{"compound": "orthorhombic ZnScInTe3", "space_group": "#63", "method": "r2SCAN+SOC", "SOC-induced valence-band spin splitting [meV]": 0.00, "α (VB spin splitting) [eV Å]": 0.00, "magnitude of the conduction-band spin splitting [meV]": 0.00, "conduction-band spin-splitting coefficient α [eV Å]": 0.00}
{"compound": "rhombohedral LaCrF6", "space_group": "#166", "method": "r2SCAN+U", "valence band effective density of states Nv at 300 K [cm⁻³]": 2.1e+21, "energy offset ΔE to the next same-spin valence band [eV]": 0.00, "separation of the valence-band edges of the two spin channels [eV]": 1.67}
{"compound": "monoclinic FrNH2", "space_group": "#11", "method": "DFT-r2SCAN", "energy above the ground-state hull [meV/atom]": 0.0, "mass per unit volume [g/cm3]": 5.17, "formation energy with SOC [eV per atom]": -0.366}
{"compound": "tetragonal FePt9Ga2", "space_group": "#123", "method": "DFT-r2SCAN", "Ga 4p electron count per atom (filled states)": 2.1, "normalized first moment of the occupied Ga 4p projected density of states about EF [eV]": -5.01}